When the recoil ejection of Cl from the surface of amorphous HfO2 with 6.7 OH per nm², then modified (OH replaced by Cl: 0.8 per nm²) (outermost Cl atom with 1 Cl-Hf bond to the surface, recoil along the outward surface normal, 1.19 nm² cell, 0 K) is calculated with r2SCAN molecular dynamics (remark: not checked against measurements; a learned potential made the glass), the estimated asymptotic outward kinetic energy of Cl for an initial recoil energy of 6.767 eV is 0.49 eV and the estimated asymptotic outward kinetic energy of Cl for an initial recoil energy of 8.354 eV is 2.04 eV. When a Zn atom (bonded to 4 O at 1.90 to 2.16 Å) (the higher in coupling of 2 such) in a-InGaZnO$_4$ (low density, 4.75 g/cc) (defect-free quenched configuration #1) is calculated with r2SCAN (remark: such values missed their lab check; a learned potential made the glass), the electric quadrupole interaction constant C_Q(⁶⁷Zn) is 27.7 MHz and the EFG asymmetry parameter η is 0.62. When the etch step (*O)2SiF2 + H2O(g) → (*O)SiF2(OH) + *OH (H2O breaking the Si-O back bond) on a-SiO$_2$ with a surface fluorine concentration of 4.1 at./nm² (Si site, starting coordination 2 F (1.56, 1.58 Å) + 2 O (1.60, 1.61 Å), rupture of the 1.61 Å bond, lateral cell area 1.45 nm²) is calculated with transition-state theory on RPBE//r2SCAN+rVV10 (remark: r2SCAN+rVV10 missed its lab check on barriers; one patch of a glass that a learned potential made; one site of one small amorphous model; the surface is metastable, as it has a lower form), the common logarithm of the rate in s⁻¹ per empty site for crossing the barrier from the gas at 1 Torr and 25 °C is -17.6, the common logarithm of the rate in s⁻¹ per empty site for crossing the barrier from the gas at 1 Torr and 250 °C is -9.1 and the common logarithm of the rate in s⁻¹ per empty site for crossing the barrier from the gas at 1 Torr and 600 °C is -4.4. We ran LAK on r2SCAN geometries on an H atom (of a hydroxyl; nearest O at 0.974 and 2.18 Å; its O has Ga at 2.04 Å (which has 5 O), Ga at 2.07 Å (5 O), Zn at 2.13 Å (5 O)) at interstitial H (charge +1; as a hydroxyl; nearest metals Ga at 2.3 Å, Zn at 2.4 Å, Ga at 2.5 Å, Ga at 2.9 Å and In at 3.3 Å) in a-InGaZnO (In:Ga:Zn = 2:1:2) (remark: such values missed their lab check, which had only other elements; a learned potential made the glass; includes a lasting rearrangement of the glass) and found that its quadrupolar coupling C_Q(²H) is 0.271 MHz and its EFG asymmetry parameter η is 0.04. When the band of the twist of SiH2 bonded to Cl and Sn (one mode per cell) at the reacting site after the step SiH2Cl2(g) → SiH2Cl* + Cl* (at the two atoms of one dimer (bare Si and bare Sn)) on Si(001)-(2×1):H surface (termination intact outside the sites involved) (cell area 2.4 nm²) is calculated with PBEsol (remark: not checked against measurements; the product may have lower forms), the IR intensity per cell with the field normal to the surface is 0.4 km/mol. We ran harmonic transition-state theory on r2SCAN+rVV10//rev-vdW-DF2 on the reaction Mo(EtCp)2* → Mo(cyclo[C(CH2CH2)CHCHCHCH])(EtCp)* + H* on Mo(110) (remark: the same calculation in rev-vdW-DF2 missed its lab check on barriers) and found that its log10 k$_{fwd}$ (s⁻¹) at 200 °C is 5.6, its log10 k$_{fwd}$ (s⁻¹) at 300 °C is 6.8, its log10 k$_{fwd}$ (s⁻¹) at 400 °C is 7.7 and its log10 of the backward rate constant in site⁻¹ s⁻¹ at 300 °C and unit coverages is 1.4. When a C atom (bonded to 3 H and C; one of 3 alike) of intact adsorbed NEt3 on clean (0001) surface of ruthenium (adsorbate coverage of 0.99 per nm²) is calculated with RPBE ΔSCF on r2SCAN+rVV10 geometries (remark: its lab check passed, but had no case like this; the hole is probably overscreened in this small cell; a charge-transfer final state, so the main line may lie higher), the C 1s BE (vs. E$_F$, one-point calibration to experiment) is 285.58 eV. We ran PW6B95-D3(BJ)//ωB97X-D3(BJ) on the gas-phase reaction HfI4 + SiH(OSiH3)3 → HfHI3 + SiI(OSiH3)3 (second reactant: a molecular model of a hydride; surface modeled: silica) (remark: not checked against measurements; the saddle lies below the separated products; another of the model's groups binds in the highest saddle, which may lie too low) and found that its enthalpic barrier at 298 K from infinitely separated reactants along the singlet reaction path is 39.3 kJ/mol.